Calculations on Si on Al's site next to a vacancy of O in rhombohedral LaAlO3 (R-3c) (in its lowest form at each charge) with r2SCAN meta-GGA (remark: rough, as the host's stress is far from linear; the pair may not be bound; not checked against measurements) yield a pressure coefficient of ε(+3/+2) − E<sub>V</sub> of -13 meV/GPa and a linear pressure coefficient of E<sub>CBM</sub> − ε(+3/+2) of 7 meV/GPa.